First-principles data

crystal; system; theory; remark; result
(0001)-oriented α-quartz (SiO₂) with 9.7 × 10¹⁴ geminal surface hydroxyls per cm²; "etch step (*O)SiF3 + PF5(g) → *OPF4 + SiF4(g) (PF5 breaking the last Si-O back bond; once the site has reacted with 1 HF), 1.44 nm² surface cell"; r2SCAN+rVV10; other bonds change too; ZPE correction to the reaction energy (separated reactants → separated products) -0.01 eV
clean Si(001)-2×1; "reaction Si3H8(g) → Si2H5* + SiH3* (dissociative adsorption; the two halves go to facing atoms of two dimer rows) at whichever two nearby dimer atoms give the lowest path (bare Si and bare Si), 2.36 nm² cell"; r2SCAN+rVV10; a state with two lone dangling bonds may have a lower, spin-polarized form; zero-point energy correction to the reaction energy from the separated reactants to the product 0.04 eV
otherwise clean Si(001)-(2×1) with rebonded SB step edges; reaction CH3* + H* → CH4(g) (recombinative desorption) at the two atoms of the upper terrace's last dimer (Ge-CH3 and Ge-H), 4.73 nm² surface cell; r2SCAN+rVV10; "a structure isn't fully relaxed; other bonds change too; the steps were kept buckled, though a level form with spins is lower in some methods; the surface rearranged as it relaxed"; change in the reaction energy on including ZPE, with the products fully separated 0.01 eV
amorphous Ta2O5; reaction Ta-O + HF → Ta-F + H-O of one molecule with one Ta-O bond, at one 1.9 Å bond picked as typical, with the attacked Ta bonded to 6 O, and the leaving O to 3 Ta at angles of 125° and 140° to the bond; r2SCAN+rVV10; "a learned potential made the glass; the molecule splits at another bond first; the attacked bond doesn't fully break"; change in zero-point energy on reaction (from the free molecule and the empty glass) 0.13 eV
TiN(111), with a full layer of O in the places of the next N, and H on one O in three; etch step *Ti + *OH + HBr(g) → *Ti-Br + H2O(g) (HBr turning OH into H2O), 0.93 nm² surface cell; r2SCAN+rVV10; -; ZPE correction to the reaction energy (separated reactants → separated products) 0.06 eV
H-covered 4H-SiC(0001) with bilayer steps; reaction H* + H* → H2(g) (recombinative desorption) at two neighbouring atoms of a step's edge (C-H and C-H), 2.62 nm² cell; r2SCAN+rVV10; -; change in the reaction energy on including ZPE, with the products fully separated -0.34 eV
amorphous Al₂SiO₅ network; reaction Al-O + H2O → Al-OH + H-O of one molecule with one Al-O bond, local geometry of one bond selected for a low transition state: length 1.92 Å, Al–O–Al angles involving it 124° and 127°, 5 O nearest neighbours at the attacked Al, 3 Al at the leaving O; r2SCAN+rVV10; "a learned potential made the glass; other bonds change too"; change in zero-point energy on reaction (from the free molecule and the empty glass) 0.15 eV
beta-Si₃N₄ (0001) surface, 6.0 NH₂/nm² + 6.0 NH/nm²; "reaction N-MoCl4* + NH3 → N-MoCl3(NH2)* + HCl (co-reactant's ligand exchange; following N-H* + MoCl5 → N-MoCl4* + HCl; the grafted Mo is bonded to one N of the surface; one surface proton has also moved), 1.50 nm² surface cell"; r2SCAN+rVV10; other bonds change too; ZPE correction to the reaction energy, separated reactants → separated products -0.07 eV
clean GaAs(001)-β2(2×4), strained by +3.0% in its plane; reaction 2 As (top layer) → As2(g) + a dimer vacancy (desorption of a group V dimer) at the two atoms of one dimer (bare As and bare As), the dimer is a top one, 2.71 nm² cell; r2SCAN+rVV10; for the first to leave a perfect terrace; change in the reaction energy on including ZPE, with the products fully separated -0.04 eV
AlN(101̄0) with adsorbed NH₂ (one per top Al) and H (one per top N); "reaction N-H* + N-AlMeCl* → (N)2AlCl* + CH4 (later ligand exchange; following N-H* + AlMe2Cl → N-AlMeCl* + CH4; the grafted Al is bonded to one N and one NH2 of the surface), 0.93 nm² surface cell"; r2SCAN+rVV10; may be largely strain; change in the reaction energy on including ZPE, with the products fully separated -0.06 eV
RuO₂ (110) surface, no adsorbates; etch step HBr(g) → Br (on 1 Ru) + H (on 1 O) (HBr splitting its H-Br bond, starting over Ru and O), 1.18 nm² surface cell; r2SCAN+rVV10; r2SCAN+rVV10's magnetism here may be an artefact; zero-point energy correction to the reaction energy, from separated reactants to product 0.17 eV
amorphous HfAl₂O₅ network; reaction Al-O + HF → Al-F + H-O of one molecule with one Al-O bond, scission of a representative 1.74 Å bond, with 4 O around the attacked aluminum and 3 Al around the leaving oxygen, whose other bonds lie 111° and 133° from it; r2SCAN+rVV10; "a learned potential made the glass; other bonds change too; the molecule splits at another bond first; the attacked bond doesn't fully break"; change in zero-point energy on reaction (from the free molecule and the empty glass) 0.14 eV
clean Si(001)-(2×1) surface; reaction 2 Bi (top layer) → Bi2(g) + a dimer vacancy (desorption of a group V dimer) at the two atoms of one dimer (bare Bi and bare Bi), 2.36 nm² surface cell; r2SCAN+rVV10; its electronic state is in doubt; change in the reaction energy on including ZPE, with the products fully separated -0.09 eV
amorphous Hf2Si2O5N2; reaction Si-O + H2O → Si-OH + H-O of one molecule with one Si-O bond, at one 1.59 Å bond picked as typical, with the attacked Si bonded to 3 O and 1 N, and the leaving O to 2 Si at an angle of 171° to the bond; r2SCAN+rVV10; "a learned potential made the glass; other bonds change too; the attacked bond doesn't fully break"; change in zero-point energy on reaction (from the free molecule and the empty glass) 0.11 eV
fluorinated α-Al2O3(0001), with 15.3 bridging F per nm²; etch step *AlF3 + HF(g) → *AlF3-F + H (on 1 O) (HF splitting its H-F bond), 1.37 nm² surface cell; r2SCAN+rVV10; "a surface atom is also pulled from its site; the reacting atom has left the lattice"; ZPE correction to the reaction energy (separated reactants → product) 0.12 eV
Al(111) with 0.9 F per nm² on its terrace; etch step *AlF + *F → AlF2(g) (the Al is an adatom, and takes F from the terrace), 1.10 nm² cell; r2SCAN+rVV10; "the initial surface has a lower form; the open-shell product is less sure"; ZPE correction to the reaction energy with products fully separated -0.02 eV
Ti(0001) with 7.6 F per nm² on its terrace; etch step *TiF + *F → TiF2(g) (the Ti is an adatom, and takes F from the terrace), 1.19 nm² cell; r2SCAN+rVV10; "its electronic state is in doubt; r2SCAN+rVV10's magnetism here may be an artefact; the initial surface has a lower form; the open-shell product is less sure"; ZPE correction to the reaction energy with products fully separated -0.06 eV
carbon-bridged OSG (SiCOH) with bridging CH₂:O = 1:3 (model Si₃₂C₁₆O₄₈H₃₂); reaction Si-O + HCl → Si-Cl + H-O of one molecule with one Si-O bond, for one 1.63 Å Si–O bond selected for low transition-state energy, attacked Si coordinated by 3 O and 1 C, leaving O by 2 Si, Si–O–Si angle 130°; r2SCAN+rVV10; "the glass is a bond-switching model; the attacked bond doesn't fully break"; change in zero-point energy on reaction (from the free molecule and the empty glass) 0.14 eV
amorphous Si2N2O; reaction Si-N + HF → Si-F + H-N of one molecule with one Si-N bond, at one 1.75 Å bond picked as typical, with the attacked Si bonded to 1 O and 3 N, and the leaving N to 3 Si at angles of 87° and 134° to the bond; r2SCAN+rVV10; "a learned potential made the glass; other bonds change too"; change in zero-point energy on reaction (from the free molecule and the empty glass) 0.12 eV
Ir(111) + 1.0 F nm⁻² (terrace); etch step *IrF + *F → IrF2(g) (the Ir is an adatom, and takes F from the terrace), 1.02 nm² surface cell; r2SCAN+rVV10; the open-shell product is less sure; ZPE correction to the reaction energy with products fully separated -0.02 eV
Mo(110) + 0.9 Cl nm⁻² (terrace); etch step *MoCl2 + *Cl → MoCl3(g) (the Mo is an adatom, and takes Cl from the terrace), 1.12 nm² surface cell; r2SCAN+rVV10; "other bonds change too; the open-shell product is less sure"; ZPE correction to the reaction energy with products fully separated -0.04 eV
pristine tetragonal SrTiO₃(001) with TiO₂ termination; "etch step *TiF2 + HF(g) → *TiF2-F + H (on 1 O) (HF splitting its H-F bond; once the site has reacted with 2 HF), 1.21 nm² surface cell"; r2SCAN+rVV10; "other bonds change too; the product isn't quite the equation's; the reference surface relaxed to a lower form"; zero-point energy correction to the reaction energy, from separated reactants to product 0.11 eV
amorphous HfO₂ network; reaction Hf-O + HBr → Hf-Br + H-O of one molecule with one Hf-O bond, local geometry of one bond selected for a low transition state: length 2.21 Å, Hf–O–Hf angles involving it 93° and 122°, 7 O nearest neighbours at the attacked Hf, 3 Hf at the leaving O; r2SCAN+rVV10; "a learned potential made the glass; other bonds change too; the molecule splits at another bond first; the attacked bond doesn't fully break"; change in zero-point energy on reaction (from the free molecule and the empty glass) 0.16 eV
Pt(111) + 3.7 Cl nm⁻² (terrace); etch step *PtCl + *Cl → PtCl2(g) (the Pt is an adatom, and takes Cl from the terrace), 1.07 nm² surface cell; r2SCAN+rVV10; "its electronic state is in doubt; the open-shell product is less sure"; ZPE correction to the reaction energy with products fully separated -0.02 eV
Au(111) + 0.9 Cl nm⁻² (terrace); etch step *AuCl + *Cl → AuCl2(g) (the Au is an adatom, and takes Cl from the terrace), 1.16 nm² surface cell; r2SCAN+rVV10; the open-shell product is less sure; ZPE correction to the reaction energy with products fully separated -0.01 eV
Si₃₆N₂₂C₂₈H₅₄ model of a-SiCN:H at 39 at% H; reaction Si-N + HBr → Si-Br + H-N of one molecule with one Si-N bond, N bound to 3 Si is displaced from Si with 1 N and 3 C ligands, at a single representative 1.77 Å bond forming Si–N–Si angles of 113° and 119°; r2SCAN+rVV10; the glass is a bond-switching model; change in zero-point energy on reaction (from the free molecule and the empty glass) 0.14 eV
H-terminated Ge(111); reaction SiH2(g) + H* → SiH3* (insertion in a surface bond) at a surface Ge atom, 1.25 nm² surface cell; r2SCAN+rVV10; a structure isn't fully relaxed; zero-point energy correction to the reaction energy from the separated reactants to the product 0.16 eV
fluorine-covered rutile SnO₂(110) slab with 4.7 atop and 4.7 bridge-site F atoms per nm²; etch step *SnF + HCl(g) → *SnF-Cl + H (on 1 F) (HCl splitting its H-Cl bond), 1.29 nm² surface cell; r2SCAN+rVV10; "other bonds change too; sensitive to the slab's thickness; the product isn't quite the equation's"; zero-point energy correction to the reaction energy, from separated reactants to product 0.10 eV
unpassivated Ru(0001) surface; reaction SiHMe3 → SiMe3* + H* (dissociative adsorption), 1.01 nm² surface cell; r2SCAN+rVV10; -; zero-point energy correction to the reaction energy from the separated reactants to the product -0.07 eV
bixbyite In₂O₃(111) after fluorination to 3.4 bridging F atoms per nm²; etch step *InF + *O + HF(g) + H2O(g) → *InF-F + *O-H + H2O(g) (HF splitting its H-F bond over InF and O, with H2O as the proton's relay), at a site with one In that starts bonded to O at 2.15, O at 2.16, O at 2.20, O at 2.25, O at 2.27 and F at 2.28 Å, 1.78 nm² cell; r2SCAN+rVV10; "other bonds change too; the path is probably at a poor site; the product isn't quite the equation's"; ZPE correction to the reaction energy (separated reactants → separated products) 0.11 eV
Cu(100) + 3.9 I nm⁻² (terrace); etch step *CuI + *I → CuI2(g) (the Cu is an adatom, and takes I from the terrace), 1.01 nm² surface cell; r2SCAN+rVV10; the open-shell product is less sure; ZPE correction to the reaction energy with products fully separated -0.02 eV
bare C54-TiSi2(001); etch step Cl2(g) → 2 Cl (each on 1 Ti) (Cl2 breaking its Cl-Cl bond), 1.57 nm² surface cell; r2SCAN+rVV10; the surface is metastable, as it has a lower form; zero-point energy correction to the reaction energy, from separated reactants to product 0.02 eV